Formula  Symmetry  System  Method  Remark  Binding energy of interstitial sulfur to the vacancy excluding ZPE (positive for attraction) [eV]  Trapping energy of interstitial sulfur at the vacancy (positive if trapping is favourable, including r2SCAN zero-point energy) [eV]
RhAl  Pm-3m  S trapped at a vacancy of Rh, S next to 8 Al and 5 Rh  r2SCAN+rVV10 on rescaled r2SCAN geometries  not checked against measurements; the small cell strains the interstitial, raising its energy  3.78  3.83